Task: estimate the rev-vdW-DF2 result for an Pd(110) substrate with a pseudomorphic V coating (remark: the same calculation in r2SCAN+rVV10 missed its lab check on wetting).
Answer: energy per atom to add monolayer 1 from the unstrained bulk metal (negative if it wets) -0.07 eV, energy per atom to add monolayer 2 from the unstrained bulk metal 0.49 eV, energy per atom to add monolayer 3 from the unstrained bulk metal -0.40 eV, change in surface energy from the first monolayer, against the bulk metal -0.10 J/m² and energy per atom to bury the first monolayer under the substrate's top layer -0.67 eV

Task: estimate the RPBE result for an Cu(110) substrate with a pseudomorphic Os coating (remark: the same calculation in r2SCAN+rVV10 missed its lab check on wetting; a stack has a lower form in a 2×2 cell).
Answer: energy per atom to add monolayer 1 from the unstrained bulk metal (negative if it wets) 2.07 eV, energy per atom to add monolayer 2 from the unstrained bulk metal -0.43 eV, change in surface energy from the first monolayer, against the bulk metal 3.48 J/m², binding energy per atom of the first monolayer against free atoms (positive if bound) 5.52 eV and energy per atom to bury the first monolayer under the substrate's top layer -0.86 eV